With r²SCAN, we obtain for La$_2$PdHgSb$_2$O$_2$ [P$\bar{4}$m2, No. 115] a formation energy per atom of -1.9 eV per atom.
Calculations on MgPbSnTe3 [P3m1] with GGA-PBEsol yield a frequency of the lowest Γ-point optical mode (negative values denote imaginary frequencies) of 51.62 1/cm.
With GGA-PBEsol, we obtain for LaTiZr6 [P-6m2] a formation energy per atom of 0.1 eV per atom.
Calculations on C$_{18}$H$_{10}$F$_2$N$_2$O$_4$ [P$\bar{1}$, No. 2] (at 2 GPa) with r2SCAN+D3(BJ) (remark: without LO-TO splitting) yield a highest optical phonon frequency at Γ of 3282 1/cm.